Mg2Cd4SeTe5 (Pmm2, orthorhombic), neutral Mg-site vacancy (site 1 of 2), supercell size: 24 atoms, reference: pure elements by PET-OMat-S (machine-learned potential) -> defect formation energy 3.41 eV
ZrSnSe4, neutral Se-site vacancy (site 2 of 3) in a sheet, supercell size: 36 atoms, reference: pure elements by LDA (remark: doubtful: it includes the strain energy of another functional's geometry) -> defect formation energy 2.17 eV
La3Y5O12 (Pm) by MACE-MPA-0 (machine-learned potential) -> E_f -3.55 eV atom⁻¹
RuPt3(110) (P4/mmm, tetragonal), 9.7 Å thick film by r2SCAN (remark: doubtful) -> electronic DOS in a window of about ±0.2 eV centered on the Fermi energy 1.205 states/eV per atom
4Hb-TaSe2 (P63/mmc), Pd substituting for Ta (site 2 of 2), 1 in 12 by r2SCAN+D3(BJ) -> electronic DOS in a window of about ±0.4 eV centered on the Fermi energy 0.571 states/eV per atom
AgTlGeF6 (P312, trigonal), O replacing F, 16.7% O substitution by HSE06 -> calculated largest energy gap near the Fermi level 2.721 eV, calculated energy gap between occupied and unoccupied states 2.231 eV, total spin moment ms of the cell 1 Bohr magnetons, largest atomic spin magnetic moment 0.406 Bohr magnetons
As4Se3 (tetraarsenic triselenide) (R-3m, rhombohedral), P replacing As (3-fold site), 1 out of 28 by LDA (remark: doubtful: it includes the strain energy of another functional's geometry) -> energy of substitution 0.17 eV
Hf3ZrZn2In5 (Pm) by PET-OMat-S (machine-learned potential) -> B0 89 GPa
RhGa3 (P42/mnm), (100) surface, 9.7 Å film by HSE06 -> calculated E_gap 0.00 eV
ZrAg4, (110) film, film thickness ~14 Å, {210}-oriented with respect to the parent cubic axes, Zn in place of the outermost Ag by PBEsol -> electron work function 4.57 eV
Mg2Ir3Sb, (10-10) film, thickness ≈ 8 Å, indices referred to the ordered cell, In substituted for the outermost Mg by optB88-vdW -> electron work function 4.73 eV
1T-tantalum disulfide by vdW-DF-cx (remark: doubtful: it includes the strain energy of another functional's geometry) -> E_f -1.25 eV atom⁻¹ [experiment: TaS2 (hexagonal): formation enthalpy = -354 kJ/mol (298 K)]
TaIr2RuSi2 (I4mm, tetragonal) by OFR2 (remark: doubtful: the average over energy may be far from the value at the Fermi level itself, and can even change the other way) -> electronic DOS in a window of about ±0.4 eV centered on the Fermi energy 0.293 states/eV per atom
PrTiGe (P4/nmm, tetragonal) by PBEsol+DMFT -> largest screened d-shell local moment in the paramagnetic phase 0.356 Bohr magnetons, largest instantaneous d-shell moment m_inst 1.653 Bohr magnetons, quasi-particle mass in units of the bare band mass 1.215
BaPd2Ag4(100) (I4/mmm, tetragonal), 7.0 Å thick film by r2SCAN -> E_surf 0.82 J/m^2
Pd2ZnIn2 (P4/mbm), (100) surface, 6.9 Å film by HSE06 -> calculated E_gap 0.00 eV
Cs3PS3 (R3m, rhombohedral), neutral S-site vacancy, supercell size: 28 atoms, reference: pure elements by r2SCAN+rVV10 -> defect formation energy 2.64 eV
InGeI3(110) (Cmcm, orthorhombic), 4.1 Å thick film by LDA (remark: doubtful: the cell's symmetry or starting geometry may have kept it from a lower structure) -> IP 6.10 eV
CaRu4Ge6 (I-42m, tetragonal) by MACE-MPA-0 (machine-learned potential) -> c44 71.59 GPa, ν_VRH 0.303, speed of sound (longitudinal, polycrystalline) 5.248 km s⁻¹, isotropic aggregate VS 2.791 km s⁻¹, ΘD (elastic) 353.7 K
HgAl2Ga2Sb4Te (Pm, monoclinic) by r2SCAN -> E_f -0.22 eV atom⁻¹
Ti4AlSnC2 (P-6m2), neutral Ti-on-Sn antisite, 32-atom cell by HISS -> electronic DOS in a window of about ±0.4 eV centered on the Fermi energy 0.359 states/eV per atom
PtSe2Br2 (C2/m), sheet, 1 layer by HSE06+D3 -> EA 5.15 eV
Ba5Ga2Bi5 (C2/m, monoclinic) by r2SCAN -> atomic volume 37.9 A^3/atom
Cu2HgGeTeS3 (Cm) by HSE06 -> calculated E_gap 0.88 eV
CdSnZn2Te4 (I-4, tetragonal) by r2SCAN+rVV10 -> calculated largest energy gap near the Fermi level 0.531 eV, calculated energy gap between occupied and unoccupied states 0.531 eV
Zr3Ti4As4 (Immm) by PBEsol -> E_f -0.98 eV atom⁻¹
CaLa4Au5 (P4/mmm), (101) surface, 10.8 Å film by PBEsol -> E_surf 1.08 J/m^2
LaYCoIn (Cmc2_1, orthorhombic) by r2SCAN -> mean nearest-neighbour (NN) distance of yttrium for a coordination number of 2 2.781 Å
La2Ir3NiP4 (P-4m2, tetragonal), neutral P antisite on the Ni site, 40 atoms/cell by r2SCAN+rVV10 -> electronic DOS in a window of about ±0.4 eV centered on the Fermi energy 0.397 states/eV per atom
EuRhAl4SiGe (I4/mmm, tetragonal) by MACE-MPA-0 (machine-learned potential) -> E_f -0.58 eV atom⁻¹
Ga2AlAs3 (I-4m2), neutral Ga vacancy, 30-atom cell by PBEsol (remark: doubtful: the moment doesn't fit the electron count, so bands are partly filled on this k-mesh) -> total spin moment ms of the cell 0.753 Bohr magnetons, largest atomic spin magnetic moment 0.043 Bohr magnetons
BaTiSe3 (barium titanium selenide) (P3m1, trigonal) by PBEsol -> cell parameter a 4.523 Å, cell length c 7.402 Å, ρ 5.345 g/cm³, ⟨dNN⟩ 2.696 Å, shortest interatomic distance 2.405 Å